Computed values

Compound  Space group  System  Functional  Calculated Eg (direct) [eV]
LiSr₄B₃N₆  Im-3m, No. 229  -  hybrid DFT (HSE06)  4.179
Al₃PAsSb  Cm, No. 8  at a pressure of 1.5 GPa  hybrid DFT (HSE06)  1.431